| formula | space group | functional | free-carrier plasma frequency ω_p [eV] |
|---|---|---|---|
| tetragonal BiYTe | P4/nmm, No. 129 | r²SCAN, from the optical spectrum | 4.54 |